Simulation summary

* the gas-phase reaction ZnCl(NHEt) → ZnCl(NH2) + C2H4: ωB97M(2)//PBE0-D3(BJ) (remark: not checked against measurements) reaction enthalpy at 298 K 64.1 kJ mol⁻¹
* gas-phase reaction Ru(chd)(CO)2 + HOSiH2OSiH2OH → RuH(OSiH2OSiH2OH)(chd)(CO)2, second reactant: a molecular model of a pair of neighbouring silanols; surface modeled: silica; chd: 1,3-cyclohexadiene: ωB97M-V//ωB97X-D3(BJ) (remark: not checked against measurements; the new group bends back onto the metal, which a surface may not allow) enthalpy of reaction at 298 K -51.0 kJ mol⁻¹, Gibbs free energy of reaction at 100 °C and 1 bar 25.8 kJ mol⁻¹, Gibbs free energy of reaction at 200 °C and 1 bar 46.7 kJ mol⁻¹, Gibbs free energy of reaction at 300 °C and 1 bar 67.6 kJ mol⁻¹, Gibbs free energy of reaction at 400 °C and 1 bar 88.4 kJ mol⁻¹
* the gas-phase ligand exchange HfF4 + Al(CH3)2Cl → HfClF3 + Al(CH3)2F: r²SCAN-D4//ωB97X-D3(BJ) (remark: not checked against measurements) enthalpy of reaction at 298 K -1.1 kJ mol⁻¹
* gas-phase reaction Ru(C2H5)Cp(CO)2 + cyclo[OSiH2OSiH2OSiH2OSiH2] → Ru(OSiH2OSiH2OSiH2OSiH2CH2CH3)Cp(CO)2, second reactant: a molecular model of a siloxane ring of four Si; surface modeled: silica: ωB97M-V//ωB97X-D3(BJ) (remark: not checked against measurements) enthalpy of reaction at 298 K 77.3 kJ mol⁻¹, Gibbs free energy of reaction at 100 °C and 1 bar 146.4 kJ mol⁻¹, Gibbs free energy of reaction at 200 °C and 1 bar 165.9 kJ mol⁻¹, Gibbs free energy of reaction at 300 °C and 1 bar 185.3 kJ mol⁻¹, Gibbs free energy of reaction at 400 °C and 1 bar 204.7 kJ mol⁻¹
* gas-phase protolysis Si(CH3)3(N(CH3)2) + CH3OH → Si(CH3)3(OCH3) + HN(CH3)2: r²SCAN-D4//ωB97X-D3(BJ) enthalpy of reaction at 298 K -52.9 kJ mol⁻¹
* gas-phase reaction MoCp2H2 + NH3 → MoCp2H(NH2) + H2: r²SCAN-D4//PBE0-D3(BJ) (remark: not checked against measurements) reaction enthalpy at 298 K 67.7 kJ mol⁻¹
* gas-phase reaction Ru(C6H6)(chd) → Ru(chd) + C6H6, chd: 1,3-cyclohexadiene: RPBE//PBE0-D3(BJ) (remark: not checked against measurements) reaction enthalpy at 298 K 229.2 kJ mol⁻¹
* ligand redistribution Co(CH2CHCH2)(CO)3(g) + AlH3(g) → CoH(CO)3(g) + AlH2(CH2CHCH2)(g): PBE0-D3(BJ)//ωB97X-D3(BJ) (remark: not checked against measurements) enthalpy of reaction at 298 K 37.8 kJ mol⁻¹